First-principles data

We ran HSE06 on CoW₄Nb₅ (P4/mmm) (+3% biaxial strain in (100), no Poisson relaxation) (remark: not the ground state; doubtful) and found that its calculated band gap is 0.00 eV.
When Ni₄CoFe₃ (P4/mmm) (in the unit cell of Fe₃CoPt₄) is calculated with PBEsol+DMFT, the calculated band gap is 0.00 eV.
We ran BLYP on ZnFe₂RuC (P4/mmm) and found that its density of states within about 0.2 eV of the Fermi level is 0.669 states/eV per atom, its spin polarisation near the Fermi level is -71.00 % and its largest spin moment on one atom is 1.926 μB.
We ran SevenNet-l3i5 (machine-learned potential) on Al₅CuNi₂ (Imm2) and found that its volume is 13.4 Å³ per atom.